Computed values

* θ-Al<sub>2</sub>O<sub>3</sub>, point defect Hf<sub>Al</sub>, Al site in a shell of 6 O, mean radius 1.93 Å, charge states 0 and -1 with net moments of 1 μB and 0 μB respectively: HISS (remark: this method missed its lab check) transition level ε(0/1-) measured from the VBM 6.68 eV, transition level ε(0/1-) measured down from the CBM 1.15 eV